## Zr₂TiS₃H₃I₃ in Cm, No. 8, cell parameters taken from Zr₂TiS₃H₃Br₃
r2SCAN+D3(BJ) results
average nearest-neighbor distance: 2.295 angstrom
⟨d⟩ from the I site to its 6 NNs: 2.856 angstrom

## Ga₆P₂As₃Sb in P4̄m2, No. 115, (001)-plane biaxial strain: +3%
GFN1-xTB (tight binding) results
minimum optical phonon frequency ω_min at the Γ point (imaginary modes negative): 35.77 cm-1